Simulation summary

At the HSE06 on r2SCAN geometries level, a Ga atom (bonded to 4 O; 3.42 Å from the defect) at an O vacancy (charge +2; the missing O was bonded to 1 In, 1 Ga and 1 Zn; nearest metals Ga at 2.1 Å, In at 2.5 Å, Zn at 2.5 Å, In at 3.3 Å and Ga at 3.4 Å) in InGaZnO4 in a low-density amorphous state at 4.75 g/cm³ (remark: such values missed their lab check; a learned potential made the glass) shows a nuclear quadrupole coupling constant C_Q of ⁷¹Ga of -12.4 MHz.